First-principles data

crystal, space group, method, E_form [eV/atom], lab value
Mn2CaO4, #40, r2SCAN+rVV10, -2.53, -
MnPt(CN)2, C2/m, r²SCAN, 0.04, -
ZnCoGe, #216, r²SCAN, 0.08, -
Rb9K28Cl37, P-4m2, r2SCAN+rVV10, -2.24, -
Rh4ScSi2, #136, GGA-PBE, -0.82, -
TiCo8S8, #225, GGA-PBEsol, -0.59, -
Np2TlO6, #100, r²SCAN, -2.75, -
NiTa3B4H, #47, r²SCAN, -0.62, -
SrN2H6Cl2, #12, r2SCAN+rVV10, -1.07, -
La5Ni2Sn, Fmmm, r²SCAN, -0.36, -
RhSc3O6, #146, r2SCAN+rVV10, -3.12, -
Ge5Sb2Te5, #8, r2SCAN+D4, -0.02, -
InTe2, P-3m1, r2SCAN+rVV10, -0.24, -
YTlF6, #38, HSE06, -3.03, -
LiAlS2, P43212, r²SCAN, -1.45, -
ZnK2O2, #72, GGA-PBE, -1.30, -
Tm6C2O5, R-3m, r²SCAN, -2.77, -
CaCu4P2, R-3m, r2SCAN+rVV10, -0.48, -
PbNa2Ge2O7, #15, r²SCAN, -1.67, -
KSbTe2, #166, r²SCAN, -0.62, -
BeCoF4, I-4, r2SCAN+U, -2.82, -
YRb2CsF6, #163, r²SCAN, -3.53, -
Ba2SrNb2O8, R-3m, r²SCAN, -3.14, -
Pd3RhFe4, #12, r²SCAN, -0.12, -
IrTeCl, P63/mmc, r2SCAN+rVV10, -0.43, -
Fe3NbB2, #191, GGA-PBE, -0.34, -
Ca(HSO4)2·H2O, C2/c, r2SCAN+rVV10, -1.65, -
SnPb2IF5, #8, r²SCAN, -2.23, -
SnNi4Li3O8, #12, r²SCAN, -1.58, -
Ni10H, #83, r²SCAN, 0.02, -
Li3OI, #194, GGA-PBE, -1.52, -
chalcopyrite AgGaSe2, I-42d, HSE06, -0.58, "formation enthalpy -239.4 kJ/mol (298 K, EMF)"